{"formula": "amorphous SiO2 terminated with free OH groups at 1.4 per nm²", "case": "etch step (*O)3SiF + HF(g) + HF(g) → (*O)2SiF2 + *OH + HF(g) (HF breaking the Si-O back bond, with a second HF as the proton's relay), at the Si that starts bonded to F at 1.58, O at 1.63, O at 1.63 and O at 1.65 Å, whose 1.65 Å bond breaks, 1.45 nm² cell", "xc": "r²SCAN+rVV10", "remark": "one patch of a glass that a learned potential made; one site of one small amorphous model; other bonds change too; the surface is metastable, as it has a lower form", "lower bound on the imaginary frequency of the transition state [cm-1]": 608}
{"formula": "(2×1)-reconstructed Si(100) carrying one H on every dimer atom", "case": "etch step (*Ge)2(*GeH)SiF + HF(g) + H2O(g) → (*Ge)2SiF2 + *GeH2 + H2O(g) (HF breaking the Si-Ge dimer bond, with H2O as the proton's relay; Ge in place of three of the site's Si neighbours), 1.18 nm² cell", "xc": "r²SCAN+rVV10", "remark": "the saddle covers only a later part of the step", "lower bound on the imaginary frequency of the transition state [cm-1]": 321}
{"formula": "clean GaN (10-10)", "case": "reaction In (adatom) + Ga (top layer) → In (top layer) + Ga (adatom) (an adatom's exchange into the top layer), 1.32 nm² cell", "xc": "r²SCAN+rVV10", "lower bound on the imaginary frequency of the transition state [cm-1]": 70}
{"formula": "amorphous WO3 with 4.1 OH per nm² (a model of tungsten's native oxide)", "case": "reaction O-H* + Ru(EtCp)(NC4H4) → O-Ru(EtCp)* + pyrrole (Ru(EtCp)(NC4H4) = (ethylcyclopentadienyl)(pyrrolyl)ruthenium), 1.46 nm² cell", "xc": "r²SCAN+rVV10", "remark": "one patch of a glass that a learned potential made", "lower bound on the imaginary frequency of the transition state [cm-1]": 59, "zero-point correction to the activation energy measured from the separated reactants [eV]": 0.08}
{"formula": "bare Ru(0001)", "case": "reaction C4H7O* + H2O → butanal + OH* at a full inhibitor layer of butanal (bound by butanal → C4H7O* + ½ H2; 3.8 per nm²), 1.57 nm² cell", "xc": "r²SCAN+rVV10", "lower bound on the imaginary frequency of the transition state [cm-1]": 1247, "zero-point correction to the activation energy measured from the separated reactants [eV]": -0.02}
{"formula": "H/Ge(100)-(2×1) with H-Ge-Ge-H dimers", "case": "etch step (*Ge)2(*GeH)GeH + HF(g) + NH3(g) → (*Ge)2(*GeH)GeF + H2(g) + NH3(g) (HF replacing H, with NH3 as the proton's relay), 1.28 nm² cell", "xc": "r²SCAN+rVV10", "lower bound on the imaginary frequency of the transition state [cm-1]": 660}
{"formula": "clean (110) surface of Mo", "case": "reaction Cl* + AlMe2* → AlMe2Cl (ligand's removal by a reducing agent's fragment; following AlMe2Cl → AlMe2* + Cl*; the grafted Al is bonded to three Mo of the surface), 1.12 nm² cell", "xc": "r²SCAN+rVV10", "lower bound on the imaginary frequency of the transition state [cm-1]": 31}
{"formula": "H-terminated Si(001)-(2×1) with a subsurface Ge neighbour (one atom, just below the reaction site)", "case": "reaction Si2H6(g) + H* → SiH3* + SiH4(g) (exchange with a surface group; the molecule's Si atom gives one of its own H atoms to the leaving group, and takes the surface's) at a surface Si atom, 2.36 nm² cell", "xc": "r²SCAN+rVV10", "lower bound on the imaginary frequency of the transition state [cm-1]": 58}
{"formula": "a-MoO3 surface (4.1 OH nm⁻²) representing the native oxide of molybdenum", "case": "reaction O-H* + Mo(NMe2)4 → O-Mo(NMe2)3* + HNMe2 (Mo(NMe2)4 = tetrakis(dimethylamido)molybdenum), 1.46 nm² cell", "xc": "r²SCAN+rVV10", "remark": "a structure isn't fully relaxed; an unconfirmed saddle; one patch of a glass that a learned potential made", "lower bound on the imaginary frequency of the transition state [cm-1]": 243, "zero-point correction to the activation energy measured from the separated reactants [eV]": 0.11}
{"formula": "a-InGaZnO4 with an OH site density of 6.9 sites/nm²", "case": "reaction O-H* + MoO2Cl2 → O-MoOCl2(OH)*, 1.16 nm² cell", "xc": "r²SCAN+rVV10", "remark": "one patch of a glass that a learned potential made; the slab has a lower form", "lower bound on the imaginary frequency of the transition state [cm-1]": 611}
{"formula": "bare C54-TiSi2(001)", "case": "reaction C3H9Si* + H2O → C3H10OSi + H* at a full inhibitor layer of (dimethylamino)trimethylsilane (bound by SiMe3(NMe2) → SiC3H9* + C2H6N*; 1.3 per nm²), 1.57 nm² cell", "xc": "r²SCAN+rVV10", "remark": "the slab has a lower form", "lower bound on the imaginary frequency of the transition state [cm-1]": 1292, "zero-point correction to the activation energy measured from the separated reactants [eV]": -0.07}
{"formula": "W(110) (clean surface)", "case": "reaction C3H9Si* + H2O → C3H10Si + OH* at a full inhibitor layer of chlorotrimethylsilane (bound by SiMe3Cl → SiC3H9* + Cl*; 2.0 per nm²), 1.48 nm² cell", "xc": "r²SCAN+rVV10", "lower bound on the imaginary frequency of the transition state [cm-1]": 1348, "zero-point correction to the activation energy measured from the separated reactants [eV]": -0.09}
{"formula": "Cl/NH-terminated β-Si3N4(0001) (6.0 Cl/nm², 6.0 NH/nm²)", "case": "etch step (*N)2(*NH)SiCl + HF(g) + HF(g) → (*N)2(*NH)SiF + HCl(g) + HF(g) (HF replacing Cl, with a second HF as the proton's relay), 1.50 nm² cell", "xc": "r²SCAN+rVV10", "remark": "so low a frequency is only rough", "lower bound on the imaginary frequency of the transition state [cm-1]": 160}